r²SCAN on HSE06 geometries gives the Sc_Hf–Nb_Hf complex in m-HfO2 (charge +1, spin 1/2, about C1 symmetry, nucleus: O with 3 Hf at 2.05 to 2.20 Å, 2.61 Å from the atom with the most spin) (remark: in a test radical the isotropic part was over 25% off the all-electron value) an isotropic ¹⁷O hyperfine coupling a of -20.3 MHz and an axial ¹⁷O hyperfine coupling b (A∥ = a + 2b) of -16.9 MHz.
DD-PBE0 on HSE06 geometries predicts that the Y_Zr–Cl_O complex in monoclinic ZrO2 in P2_1/c (charge +1, spin 1/2, on the O site with 3 Zr at a mean 2.09 Å, about C1 symmetry, nucleus: O with 3 Zr at 2.21 to 2.30 Å and 1 Cl at 2.37 Å, with the most spin) (remark: this charge is never the stable one) has an isotropic ¹⁷O hyperfine coupling a of -45.4 MHz, an axial ¹⁷O hyperfine coupling b (A∥ = a + 2b) of -116 MHz, a quadrupole coupling eQVzz/h of ¹⁷O of -12.6 MHz and a net spin on the atom (in its Voronoi cell) of 0.749 electrons.
r²SCAN on HSE06 geometries gives the N_O–Ge_Al complex in corundum (Al2O3) (charge -1, spin 1/2, about C1 symmetry, nucleus: O with 3 Al at 1.79 to 1.91 Å, 2.39 Å from the atom with the most spin) (remark: this charge is never the stable one; in a test radical the isotropic part was over 25% off the all-electron value) an isotropic ¹⁷O hyperfine coupling a of -88.2 MHz and an axial ¹⁷O hyperfine coupling b (A∥ = a + 2b) of -14.5 MHz.
DD-PBE0 on HSE06 geometries predicts that the H_i–La_Hf complex in HfZrO4 in Pc (polar orthorhombic phase, Hf and Zr in alternate (001) planes, charge +1, spin 1/2, about C1 symmetry, nucleus: O with 2 Hf at 2.04 to 2.14 Å and 1 Zr at 2.15 Å, 4.55 Å from the atom with the most spin) (remark: a lower, rearranged state exists) has an isotropic ¹⁷O hyperfine coupling a of -3.11 MHz, an axial ¹⁷O hyperfine coupling b (A∥ = a + 2b) of -3.86 MHz, a quadrupole coupling eQVzz/h of ¹⁷O of 1.44 MHz and a net spin on the atom (in its Voronoi cell) of 0.021 electrons.
DD-PBE0 on HSE06 geometries predicts that Sn on Si's site next to interstitial Cu in α-quartz SiO2 in P3221 (charge +2, spin 1/2, about C1 symmetry, nucleus: O with 2 Si at 1.65 to 1.67 Å and 1 Cu at 2.22 Å, 2.22 Å from the atom with the most spin) has an isotropic ¹⁷O hyperfine coupling a of -19.3 MHz, an axial ¹⁷O hyperfine coupling b (A∥ = a + 2b) of -5.02 MHz and a net spin on the atom (in its Voronoi cell) of 0.022 electrons.
DD-PBE0 on HSE06 geometries gives the Be_Ga–Be_Ga complex in monoclinic Ga2O3 (charge -1, spin 1/2, on the Ga site with 4 O at a mean 1.84 Å and the Ga site with 4 O at a mean 1.84 Å, about Cs symmetry, nucleus: O with 2 Be at 1.81 Å and 1 Ga at 2.12 Å, with the most spin) an isotropic ¹⁷O hyperfine coupling a of -62.4 MHz, an axial ¹⁷O hyperfine coupling b (A∥ = a + 2b) of -134 MHz, a quadrupole coupling eQVzz/h of ¹⁷O of -13.6 MHz and a net spin on the atom (in its Voronoi cell) of 0.896 electrons.